Computed values

Formula	Symmetry	Functional	Calculated electronic band gap [eV]
CaSnSe2	Cmcm	HSE06 hybrid DFT	0.62